When BN adsorbed on the (110) facet of Al3Ta with Al as the terminating layer is calculated with rev-vdW-DF2, the shortest B–Ta bond length between adsorbate and surface is 2.18 angstrom, the shortest B–Al bond length between adsorbate and surface is 2.22 angstrom, the shortest N–Al bond length between adsorbate and surface is 1.96 angstrom and the B–N bond length in the adsorbate is 1.35 angstrom. When BCl3 adsorbed on bare Ta(110) (coverage 0.81 per nm², intact) is calculated with r2SCAN+rVV10 (remark: at best metastable, as a reacted form is lower in r2SCAN+rVV10), the shortest bond from adsorbate B to surface Ta is 2.43 angstrom, the shortest bond from adsorbate Cl to surface Ta is 2.53 angstrom and the largest change in B-Cl bond length on adsorption is 0.161 angstrom.